adsorbate-free Pd (111) facet, surface Pd atom (bonded to 9 Pd, and to I of the adsorbate; level with the adsorbate-free surface's top heavy atom; one of 6 alike) beside reacted SiH2I2 (split into SiH (on Pd), H (on Pd) and 2 × I (on Pd)), adsorbed at a surface density of 0.95 × 10¹⁴ per cm² by RPBE ΔSCF on r2SCAN+rVV10 geometries (remark: its lab check passed, but had no case like this; other products may be lower) => Pd 3d5/2 BE (vs. E<sub>F</sub>, one-point calibration to experiment) 335.09 eV, Pd 3d5/2 core-level shift with respect to the substrate line 0.00 eV